optB86b-vdW+SOC predicts that CmAs(001) surface (Fm-3m) (11.6 Å film) has a DOS near EF (about ±0.2 eV) of 0.194 states/eV per atom, a highest spin magnetic moment among all atomic sites of 6.460 μB and a maximum magnitude of the site-projected orbital moment of 0.112 μB. MGGAC gives PdZrAs2(100) surface (P4/nmm) (7.7 Å film) a DOS near EF (about ±0.2 eV) of 0.545 states/eV per atom. WC predicts that Ti5Mn4Cu (P4/mmm) (remark: doubtful) has a DOS near EF (about ±0.2 eV) of 0.997 states/eV per atom, a spin polarization P close to the Fermi level of -36.61 % and a highest spin magnetic moment among all atomic sites of 1.369 μB. r2SCAN+rVV10 predicts that the (110) surface of Ti3CN2 (Cmcm) (8.0 Å film) has a DOS near EF (about ±0.2 eV) of 0.277 states/eV per atom. GGA-PBEsol gives the (10-10) surface of ScTiNi (P-62m) (3.6 Å film) a DOS near EF (about ±0.2 eV) of 1.297 states/eV per atom, a spin polarization P close to the Fermi level of 45.08 % and a highest spin magnetic moment among all atomic sites of 0.565 μB. r2SCAN+SOC predicts that Sc5RuPd4 (P4/mmm) has a DOS near EF (about ±0.2 eV) of 0.485 states/eV per atom. HSE predicts that CaBSi (P-6m2) has a DOS near EF (about ±0.2 eV) of 0.270 states/eV per atom and an average vF of 7.159 10⁵ m/s. vdW-DF3-opt2 gives IrRhAl4(010) surface (C2/m) (7.1 Å film) a DOS near EF (about ±0.2 eV) of 0.391 states/eV per atom.